MoPO4 (Cmcm) / r²SCAN+U / D_calc: 4.46 g/cm3 / energy above the convex hull of competing phases: -93 meV/atom
Ni3CoV4Te8 (Pm) / r²SCAN+rVV10 / D_calc: 6.88 g/cm3 / energy above the convex hull of competing phases: 44 meV/atom / E_coh: 4.09 eV atom⁻¹ / N(EF): 0.20 per eV per atom
I6Na2Te (P-31c, no. 163) / r²SCAN+rVV10 / D_calc: 4.49 g/cm3 / energy above the convex hull of competing phases: -4 meV/atom / E_coh: 2.23 eV atom⁻¹
Mg3P2 (P42/nmc) / r²SCAN+rVV10 / D_calc: 2.07 g/cm3 / E_coh: 3.29 eV atom⁻¹ [expt.: Mg3P2 (Ia-3): density 2.055 g/cm³]
Cu2NaO2 (Pnma, no. 62) / r²SCAN+U / D_calc: 5.12 g/cm3 / energy above the convex hull of competing phases: -38 meV/atom
GaMgMn2 (I4/mmm, no. 139) / r²SCAN / D_calc: 5.38 g/cm3 / E_coh: 2.83 eV atom⁻¹ / N(EF): 0.426 per eV per atom
BaCoO2 (P3121, no. 152) / r²SCAN+U / D_calc: 5.63 g/cm3 / energy above the convex hull of competing phases: -2 meV/atom
tetragonal MnO4V2 (I41/a, no. 88) / r²SCAN+U / D_calc: 4.72 g/cm3 / energy above the convex hull of competing phases: -59 meV/atom [expt.: MnO4V2 (cubic spinel, Fd-3m): density 4.76 g/cm³ (pycnometry)]
Bi2S5 (P21, no. 4) / r²SCAN+rVV10 / D_calc: 5.12 g/cm3 / energy above the convex hull of competing phases: 25 meV/atom / E_coh: 3.22 eV atom⁻¹
Co5Zr (F-43m, no. 216) / PBEsol / D_calc: 8.81 g/cm3 / energy above the convex hull of competing phases: 49 meV/atom / N(EF): 0.98 per eV per atom
BaC2W (P4/nmm, no. 129) / r²SCAN+rVV10 / D_calc: 8.16 g/cm3 / energy above the convex hull of competing phases: 218 meV/atom / E_coh: 6.46 eV atom⁻¹ / N(EF): 0.18 per eV per atom
HfScSe5Y (Fddd, no. 70) / r²SCAN+rVV10 / D_calc: 5.57 g/cm3 / energy above the convex hull of competing phases: 25 meV/atom / E_coh: 5.45 eV atom⁻¹
Al2CoSe4 (I-42m, no. 121) / r²SCAN+rVV10 / D_calc: 4.34 g/cm3 / energy above the convex hull of competing phases: 2 meV/atom / E_coh: 4.12 eV atom⁻¹
CoFe3V2O10 (P1) / r²SCAN+U / D_calc: 4.49 g/cm3 / energy above the convex hull of competing phases: 74 meV/atom
BaBi2OY2 (P4/mmm, no. 123) / r²SCAN+rVV10 / D_calc: 7.11 g/cm3 / energy above the convex hull of competing phases: 91 meV/atom / E_coh: 4.97 eV atom⁻¹ / N(EF): 0.17 per eV per atom
Ca4P2Se (R-3m, no. 166) / r²SCAN / D_calc: 2.60 g/cm3 / energy above the convex hull of competing phases: 155 meV/atom / E_coh: 3.98 eV atom⁻¹
Al13Cr6Li9O30 (P2/m, no. 10) / r²SCAN+U / D_calc: 3.84 g/cm3 / energy above the convex hull of competing phases: 60 meV/atom
CaRuSb2Te6 (Pm, no. 6) / r²SCAN / D_calc: 6.06 g/cm3 / energy above the convex hull of competing phases: 67 meV/atom / E_coh: 3.21 eV atom⁻¹ / N(EF): 0.06 per eV per atom
IrO4Pb2 (P42/mbc, no. 135) / r²SCAN / D_calc: 9.59 g/cm3 / E_coh: 4.53 eV atom⁻¹ / N(EF): 0.257 per eV per atom
H2Pd3 (P-3m1, no. 164) / r²SCAN / D_calc: 10.72 g/cm3 / energy above the convex hull of competing phases: 33 meV/atom / E_coh: 3.46 eV atom⁻¹ / N(EF): 0.25 per eV per atom
F2SeV (P21, no. 4) / r²SCAN+U+rVV10 / D_calc: 4.30 g/cm3 / energy above the convex hull of competing phases: 55 meV/atom
PtS4Sb2 (P21/m, no. 11) / r²SCAN+rVV10 / D_calc: 5.63 g/cm3 / energy above the convex hull of competing phases: 136 meV/atom / E_coh: 3.68 eV atom⁻¹
Be3CoO (P-4m2, no. 115) / r²SCAN / D_calc: 4.36 g/cm3 / energy above the convex hull of competing phases: 53 meV/atom / E_coh: 5.06 eV atom⁻¹ / N(EF): 0.18 per eV per atom
Bi2S5Si (P21/c, no. 14) / r²SCAN+rVV10 / D_calc: 4.78 g/cm3 / E_coh: 3.69 eV atom⁻¹